[DD-RSH-CAM] ordered Hf₀.₅Zr₀.₅O₂ (P2₁), hafnium-site lithium (LiHf), an ordered alloy: nearest-neighbor Li-O distance (charge state -3) = 2.02 Å, Li displacement from the ideal lattice site, charge state -3 = 0.34 Å